Calculated properties

bimolecular surface reaction of Al(CH$_3$)$_3$Br and MoO$_2$Br adsorbates to Al(CH$_3$)$_2$Br and MoO$_2$(CH$_3$)Br adsorbates on the (321) face of molybdenum | harmonic transition-state theory on r2SCAN+rVV10//rev-vdW-DF2 (remark: the same calculation in rev-vdW-DF2 missed its lab check on barriers; the program warned about an electronic state; close to its periodic image, so may depend on the cell's size; the path may rise further; only an estimate, as no saddle converged; further bonds break past the saddle) | common logarithm of the rate constant of the forward reaction in s⁻¹ per site, at 200 °C and unit coverages 8.1 | common logarithm of the rate constant of the forward reaction in s⁻¹ per site, at 300 °C and unit coverages 8.8 | common logarithm of the rate constant of the forward reaction in s⁻¹ per site, at 400 °C and unit coverages 9.3 | log10 of the reverse rate constant in s⁻¹ at 300 °C, per site at unit coverages 1.3